* ordered Mg₀.₅Cd₀.₅ (space group Pmma, No. 51), (110) face, 4.1 Å film: PET-OMat-S (machine-learned potential) E_surf 0.65 J/m2